Simulation summary

- KHg2F5 (space group P21/c, monoclinic), element: F: r2SCAN, harmonic one-dimensional root-mean-square displacement of fluorine at 298 K from r2SCAN 0.134 Å
- K3Pb5ThF17 (space group P1, triclinic), element: F: r2SCAN, harmonic one-dimensional root-mean-square displacement of fluorine at 298 K from r2SCAN 0.146 Å
- K7Th6F31 (space group R3, rhombohedral): r2SCAN, harmonic one-dimensional root-mean-square displacement of fluorine at 298 K from r2SCAN 0.132 Å